Computed values

GaN(0001):H, neutral P atom on N's site, 3/4 ML H, 1.05 nm² supercell | RPBE//r2SCAN+rVV10 (remark: r2SCAN+rVV10 missed its lab check) | segregation energy from the sixth atomic layer to the second atomic layer, negative if favourable: -1.02 eV
clean (10-10)-oriented GaN surface, neutral Sb atom on N's site, A = 1.32 nm² per surface cell | HSE06-D3(BJ)//r2SCAN+rVV10 (remark: r2SCAN+rVV10 missed its lab check; includes a rearrangement of the surface) | segregation energy from the sixth atomic layer to the second atomic layer, negative if favourable: -3.22 eV | segregation energy from the sixth atomic layer to the third atomic layer, negative if favourable: -0.61 eV